Computed values

Compound, Symmetry, Method, Remark, Magnetic moment [μB per atom]
tetragonal perovskite barium titanium oxide, -, HSE06, -, 0.0
hexagonal BaGaZn, P-6m2, r2SCAN, the magnetic order is undecided, 0.1